GdPdAl in P-62m by r2SCAN meta-GGA => width of the photon-energy range with hyperbolic dispersion 0.00 eV, interband ε2 averaged over 800–2500 nm 37
Ga4Sb2O9 in Pbam, No. 55 by r2SCAN meta-GGA => B/G 1.82, speed of longitudinal sound waves 5.69 km s⁻¹, transverse speed of sound 3.20 km s⁻¹, average speed of sound 3.56 km s⁻¹, characteristic Debye temperature Θ 454 K, minimum lattice thermal conductivity κ_min 1.2 W m⁻¹ K⁻¹
Ba2CdIrO6 in Fm-3m by HSE06 hybrid DFT => computed direct band gap 2.16 eV
intermetallic Fe2Pt3Cu2 in Cmmm, No. 65 by r2SCAN meta-GGA => real part of the dielectric function at 633 nm -5.6, imaginary dielectric function ε2(633 nm) 24
Y2OCl3 in C2/m, No. 12 by r²SCAN+rVV10 shifted to the HSE06 gap => refractive index for 589 nm light polarised at an angle of 3° to the a-axis 1.52, refractive index along the b axis at 589 nm 2.52, 589 nm index of refraction with vibration direction nearly normal to (001) 2.56
Ni6SbAs in P4/mmm by HSE06 hybrid DFT => largest magnitude of the magnetisation integrated over one Ni-centred atomic sphere 0.86 μ_B, largest magnitude of the magnetisation integrated over one As-centred atomic sphere 0.12 μ_B
arsenopyrite-type CoSb2, Mössbauer signal from 121Sb nuclei by r2SCAN meta-GGA => mean IS (vs. InSb) -0.34 mm/s
Ba8Y3Pt4O18 in Pm-3m by r2SCAN meta-GGA => ΔHf -2.5 eV/atom